When cubic ordered Zn0.25Cd0.75O in #215 (+0.5% (001) biaxial strain) is calculated with PBE, the calculated density is 6.211 g/cm³, the average nearest-neighbor distance is 2.090 Å, the min. O–1NN distance is 2.013 Å, the maximum first-shell bond length around oxygen is 2.219 Å and the strain perpendicular to the (001) plane is -0.834 %.
We ran r²SCAN+D3(BJ)-ATM on WMo3S5Se3 in Cm and found that its calculated lowest direct bandgap is 1.531 eV.